Simulation summary

kesterite AZTS, (103) slab; r2SCAN; specific surface energy: 0.54 J/m2
monoclinic Zr5S2 [C2/c], (111) slab; r²SCAN+rVV10; specific surface energy: 1.77 J/m2
YRh3In2 [P-3m1], (10-13) surface; r2SCAN; specific surface energy: 1.43 J/m2
orthorhombic BaPd5Si2 [Immm], (001) slab; r2SCAN; specific surface energy: 0.98 J/m2
La2Ni4ZnSi3 [P-4m2], (112) surface, no spin; r2SCAN; specific surface energy: 1.30 J/m2
Pb3SiO5 [P21], (101) surface; r2SCAN; specific surface energy: 0.30 J/m2
Mg14AlSb [P-6m2], (20-21) surface; r2SCAN; specific surface energy: 0.67 J/m2
C15 Laves phase CeIr2, (210) slab; r2SCAN; specific surface energy: 1.86 J/m2
PdAl [R-3], (52-70) surface; r²SCAN+rVV10; specific surface energy: 1.81 J/m2
cubic Cr4Al13Si4 [F-43m], (331) slab; r2SCAN; specific surface energy: 1.54 J/m2
rhombohedral Tb2Au2Zn15 [R-3m], (01-12) slab; r2SCAN; specific surface energy: 1.23 J/m2
monoclinic Mg16InGa7P8N32 [Cm], (100) slab; r2SCAN; specific surface energy: 1.56 J/m2
monoclinic Cu2In2Se3S [C2], (001) slab; r2SCAN; specific surface energy: 0.45 J/m2
orthorhombic MnFeAl4 [Cmmm], (010) slab; r2SCAN; specific surface energy: 1.51 J/m2
Zr6NiGa2 [P-62m], (21-30) surface; r2SCAN; specific surface energy: 1.84 J/m2
orthorhombic HfVP [Pnma], (001) slab; r2SCAN; specific surface energy: 2.45 J/m2